Calculated properties

| Formula | Symmetry | System | Functional | Result |
|---|---|---|---|---|
| SrBi2HfO6 | R3 | - | r2SCAN meta-GGA | frequency of the highest polar LO mode 634 cm-1 |
| KSmTe2 | R-3m | - | r2SCAN and r2SCAN+rVV10 | frequency of the highest polar LO mode 170 cm-1 |
| Ba2CoGe2O7 | P-421m | - | r2SCAN+U | single-axis rms displacement u_rms (Ba, 298 K) 0.094 Å; single-axis rms displacement u_rms (Co, 298 K) 0.087 Å; single-axis rms displacement u_rms (Ge, 298 K) 0.078 Å; single-axis rms displacement u_rms (O, 298 K) 0.106 Å |
| Ba5Se4S | Immm | at 300 K | r2SCAN+rVV10 | lattice contribution to the thermal conductivity 5.6 W m⁻¹ K⁻¹; phonon thermal conductivity of the isotopically pure crystal 5.7 W m⁻¹ K⁻¹; lattice thermal conductivity at a grain size of 100 nm 3.5 W m⁻¹ K⁻¹; phonon thermal diffusivity 4.9 mm²/s; heat capacity at constant volume (Cv) 1.14 MJ/(m³ K); heat-capacity-weighted phonon–phonon linewidth in per cent of frequency 1.4 |